First-principles data

trigonal Cs₃P₂Cl₉ (P-3m1), As substituting for P (AsP), 1 out of 4 by LDA → calculated largest gap near E_F 1.802 eV, calculated E_LUMO − E_HOMO 1.802 eV
orthorhombic WMoSi₄ (Cmme), (110)-oriented surface, 7.9 Å thick film by PBE → workfunction 4.79 eV